Task: estimate the rev-vdW-DF2 result for adsorbed SiF3I on Si-terminated NbSi2(10-12).
Answer: closest I(ads)–Nb(surf) contact 3.12 Å, F–Si bond distance in the adsorbate 1.58 Å and Si–I bond distance in the adsorbate 2.47 Å